First-principles data

the (010) Te$_2$SO$_7$ surface (Pmn2$_1$, No. 31) (terminated by O over S (out of SO$_2$), 2 O (out of SO$_2$), O and 2 Te, from the bulk band edges) was studied in HSE, where its IP equals 9.44 eV. Within HSE, the (011) SnAu$_2$SrS$_4$ surface (I222, No. 23) (terminated by a half-occupied layer of Sr over S, from the bulk band edges) is found to have an IP of 4.72 eV. The (100) surface of Ba2P7Cl (P21/m) (ending in Cl over Ba and 2 P, from the bulk band edges) was studied in r2SCAN+rVV10, where its IP equals 4.87 eV. the (01-12) BiCr$_3$B$_4$O$_{12}$ surface (R32, No. 155) (terminated by O over BiBO (out of BiCrB$_2$O$_2$) and O, from the bulk band edges) was studied in r2SCAN+U, where its IP equals 5.43 eV. the (110) W$_2$NdRbO$_8$ surface (C2/c, No. 15) (terminated by O over 2 O, from the bulk band edges) was studied in r²SCAN (remark: 4f levels left out), where its IP equals 7.53 eV. Within HSE, the (100) Ge$_7$Si$_9$ surface (Pm, No. 6) (terminated by Ge$_2$Si$_2$ over Ge$_2$Si$_2$, Ge$_2$Si$_2$ and GeSi$_3$, from the bulk band edges) is found to have an IP of 5.03 eV. the (0001) MoWSe$_4$ surface (P-3m1, No. 164) (terminated by Se over Mo, Se, Se and W, from the bulk band edges) was studied in HSE, where its IP equals 5.27 eV. the (100) Be$_2$ZnS$_3$ surface (Fdd2, No. 43) (terminated by S over ZnBe$_2$S, from the bulk band edges) was studied in r²SCAN, where its IP equals 6.53 eV. Within HSE, the (0001) HfPdF$_6$ surface (R-3, No. 148) (terminated by a half-occupied layer of Pd over 3 F, from the bulk band edges) is found to have an IP of 9.45 eV. The (001) surface of Gd3(BO3)S3 (P-1) (ending in S over S and Gd, from the bulk band edges) was studied in r²SCAN, where its IP equals 6.58 eV. Within HSE, the (10-1) 2-manganese tetraphosphide surface (terminated by P over P and Mn, from the bulk band edges) is found to have an IP of 6.07 eV. Within r²SCAN, the (111) Pt$_2$Sr$_3$O$_6$ surface (C2/c, No. 15) (terminated by Sr over Sr and 2 O, from the bulk band edges) is found to have an IP of 2.90 eV. The (10-10) surface of Ba3ZnTiWO9 (P63mc) (ending in half a plane of Ba2Zn2 over O, from the bulk band edges) was studied in r²SCAN, where its IP equals 4.82 eV. Within HSE, the (110) Zn$_4$O$_3$S surface (I-42m, No. 121) (terminated by Zn over 2 O, from the bulk band edges) is found to have an IP of 6.34 eV. Within HSE, the (101) surface of CuSnIrS4 (Imma) (ending in half a plane of Sn over Cu, from the bulk band edges) is found to have an IP of 5.46 eV. the (100) CsSb$_2$F$_7$ surface (C2/c, No. 15) (terminated by a half-occupied layer of F over SbF, from the bulk band edges) was studied in r²SCAN, where its IP equals 7.47 eV. Within r²SCAN, the (10-11) C40 chromium disilicide surface (terminated by Si over CrSi, from the bulk band edges) is found to have an IP of 4.70 eV. Within HSE, the (010) Zn$_2$Cd$_3$TeSe$_4$ surface (Imm2, No. 44) (terminated by Se over Zn, from the bulk band edges) is found to have an IP of 5.71 eV. the (010) CsSbSe$_2$ surface (P2$_1$/c, No. 14) (terminated by a half-occupied layer of Se over Sb, Se, Cs, Cs, Se, Sb, 2 Se and Sb, from the bulk band edges) was studied in r2SCAN+rVV10, where its IP equals 5.67 eV. The (001) surface of Zn2SnSe4 (I-42m) (ending in half a plane of Sn over 2 Se, from the bulk band edges) was studied in HSE, where its IP equals 5.67 eV. the (001) RuNiHf$_2$Sb$_2$ surface (I-42d, No. 122) (terminated by NiRu over Hf$_2$Sb$_2$, from the bulk band edges) was studied in HSE, where its IP equals 4.17 eV. Within r²SCAN, the (001) surface of BaUO4 (Pbcm) (ending in BaO over O, from the bulk band edges) is found to have an IP of 4.31 eV. Within r²SCAN, the (310) surface of NiAlCr4S8 (F-43m) (ending in NiCrS2 (out of NiAlCr2S4) over half a plane of Cr2S4, AlCrS2 (out of NiAlCr2S4) and Cr2S4, from the bulk band edges) is found to have an IP of 5.38 eV. The (101) surface of AgAlSeS (I212121) (ending in Se over Al, from the bulk band edges) was studied in r²SCAN, where its IP equals 6.18 eV. Within r2SCAN+U, the (10-11) NiBa$_3$Sb$_2$O$_9$ surface (P6$_3$/mmc, No. 194) (terminated by a half-occupied layer of Ni over Ba$_2$O$_5$, from the bulk band edges) is found to have an IP of 5.42 eV. Within HSE, the (11-20) surface of Cu3NbSeS3 (R3m) (ending in half a plane of Cu2S2 over CuNbSeS, from the bulk band edges) is found to have an IP of 5.41 eV. Within r²SCAN, the (011) surface of CaCN2 (Pnma) (ending in N over CaC, from the bulk band edges) is found to have an IP of 5.20 eV. the (102) FeAgCa$_2$O$_3$Se surface (P4/nmm, No. 129) (terminated by a half-occupied layer of O over Fe, a half-occupied layer of O and Ca, from the bulk band edges) was studied in HSE, where its IP equals 4.69 eV. the (001) CuLa$_2$CsSe$_4$ surface (Cmcm, No. 63) (terminated by CsCuSe over Se, from the bulk band edges) was studied in HSE, where its IP equals 4.65 eV. the (102) defect chalcopyrite manganese thiogallate surface (terminated by MnGa$_2$S$_4$ over MnGa$_2$S$_4$, from the bulk band edges) was studied in r²SCAN, where its IP equals 6.58 eV. Within r²SCAN, the (101) T-yttrium tantalate surface (terminated by O over Y, from the bulk band edges) is found to have an IP of 5.76 eV. Within HSE, the (11-1) FeK$_3$O$_3$ surface (C2/m, No. 12) (terminated by K over K$_2$O, from the bulk band edges) is found to have an IP of 3.40 eV.